4H-SiC [P63mc], Al on Si's site next to Cl on C's site, in its lowest form at each charge / hybrid DFT (HSE06) (remark: not checked against measurements) / minimum eigenvalue of the elastic dipole tensor P(q = +2), electron chemical potential at the VBM (positive for a defect that expands the host): 7.6 eV / middle eigenvalue of the elastic dipole tensor, charge state +2, E_F at the valence band maximum (positive for lattice expansion): 23.4 eV / largest eigenvalue of the defect force-dipole tensor at charge +2, with the Fermi level at the valence band edge (positive when the defect expands the lattice): 23.4 eV